Crystal & Symmetry & Case & Method & Remark & Result \\
\hline
clean (001)-oriented C54 TiSi2 surface & - & N atom (bonded to 2 C and Ti; one of 2 alike) of intact adsorbed Ti(NMe2)4, 0.64 nm⁻² coverage & RPBE ΔSCF on r2SCAN+rVV10 geometries & not checked against measurements; the thin slab distorts; the surface is metastable, as it has a lower form; partly dissociated, with a bond stretched by over 18% & N 1s binding energy shift with respect to N bound to 2 C and one Ti in gas-phase TDMAT (work function of the adsorbate-free surface added) -1.24 eV \\
(101) face of alpha-cristobalite SiO2 with 2.4 O-bound trimethylsilyl groups and 2.4 OH groups per square nanometre & - & N atom (in a molecule with no bond to the surface; bonded to 2 H and C; accepting an H bond from O, donating 2 H bonds to O) of intact adsorbed (3-aminopropyl)triethoxysilane, 0.61 nm⁻² coverage & r2SCAN ΔSCF on r2SCAN+rVV10 geometries & not checked against measurements; one of several forms of this termination & core-level N 1s binding-energy shift (relative to N bonded to 2 H and C in gaseous APTES) -0.64 eV; initial-state part of the N 1s shift (relative to N bonded to 2 H and C in gaseous APTES) 0.55 eV; final-state (screening) part of the N 1s shift (relative to N bonded to 2 H and C in gaseous APTES) -1.19 eV \\
epitaxial Al0.25Ga0.75N on GaN(0001) with no misfit strain relaxation & - & N atom (bonded to 4 Ga at 1.91 to 1.99 Å; 2.3 Å from the defect's centre; 1.6 Å into the GaN from the interface at the Ga face (0001) of GaN) at interstitial H (charge -1; 2.9 Å into the GaN from the interface at the Ga face (0001) of GaN) in a stack & PBEsol ΔSCF on HSE06 geometries & atoms' shifts narrowly missed their lab check; one small model of the interface; the alloy is an ordered stand-in & N 1s chemical shift relative to the same atom in the absence of the defect -0.54 eV; initial-state part of the defect-induced N 1s BE shift (same atom, with vs. without the defect) -0.49 eV; final-state contribution to the N 1s core-level shift relative to the same atom without the defect -0.05 eV \\
β-trisilicon tetranitride & P63/m, No. 176 & interstitial Ir atom, charge -3, atom: N with 4 Si at 1.80 to 1.95 Å, 2.8 Å from the defect & PBEsol ΔSCF on r2SCAN geometries & such values missed their lab check & nitrogen 1s core-electron binding energy minus its value at the same site in the defect-free lattice -2.78 eV; N 1s core-level binding energy shift relative to the average over N sites in the perfect crystal -2.69 eV \\
2H-aluminium nitride & - & Ca replacing Al neighboring a N vacancy, charge 0, atom: N with 3 Al at 1.83 to 1.84 Å and 1 Ca at 2.20 Å, 2.2 Å from the defect & r2SCAN ΔSCF & such values missed their lab check & N 1s core-level binding energy shift from the defect-free crystal -1.02 eV; initial-state contribution to the N 1s core-level shift relative to the perfect crystal -0.96 eV; final-state term of the N 1s CLS (referenced to the defect-free bulk) -0.06 eV \\
α-gallium mononitride & - & Sc replacing Ga neighboring Zn replacing Ga, charge -1, atom: N with 2 Ga at 1.90 Å, 1 Zn at 2.02 Å and 1 Sc at 2.03 Å, 2.0 Å from the defect & PBEsol ΔSCF on r2SCAN geometries & such values missed their lab check & N 1s core-level binding energy shift from the defect-free crystal -1.18 eV \\
clean wz-ZnO(10-10) surface & - & N atom (in C4H12NSi; bonded to 2 C and Si, and to Zn of the surface) of the adsorbed product of the step SiH2(NEt2)2 → SiH2(NEt2)* + NEt2*, 0.75 nm⁻² coverage & r2SCAN ΔSCF on r2SCAN+rVV10 geometries & not checked against measurements; the product may have lower forms & ΔE_B(N 1s) vs. N bonded to 2 C and Si in gas-phase SiH2(NEt2)2 1.09 eV; initial-state part of the N 1s shift (relative to N bonded to 2 C and Si in gaseous SiH2(NEt2)2) 2.42 eV; final-state (screening) part of the N 1s shift (relative to N bonded to 2 C and Si in gaseous SiH2(NEt2)2) -1.33 eV \\
hydroxylated m-HfO2(-111) slab with 2.3 singly coordinated and 2.3 bridge-bonded OH groups per nm² of surface & - & N atom (in C12H29N3Ta; bonded to 2 C and Ta, and to Hf of the surface) of the adsorbed product of the step O-H* + Ta(NtBu)(NEt2)3 → O-Ta(NtBu)(NEt2)2* + HNEt2, 0.76 nm⁻² coverage & r2SCAN ΔSCF on r2SCAN+rVV10 geometries & not checked against measurements; the product may have lower forms & core-level N 1s binding-energy shift relative to N bonded to 2 C and Ta in gaseous Ta(NtBu)(NEt2)3 0.13 eV; initial-state part of the N 1s shift (relative to N bonded to 2 C and Ta in gaseous Ta(NtBu)(NEt2)3) 1.15 eV; final-state (screening) part of the N 1s shift (relative to N bonded to 2 C and Ta in gaseous Ta(NtBu)(NEt2)3) -1.02 eV \\